{"formula": "SrRu2SiBi2", "sg": "Cm", "xc": "r²SCAN", "density [g/cm³]": 8.60, "energy above competing phases [meV/atom]": 77, "cohesive energy [eV/atom]": 4.43, "states at Fermi level [per eV per atom]": 0.52}